Nb1 O5 Sb1 in P4/n
functional: DFT (PBEsol)
electron effective mass m*: 0.51 m_e

Ba1 H1 Mg1 P1 in P6$_3$mc
functional: mBJ
calculated smallest direct gap: 2.394 eV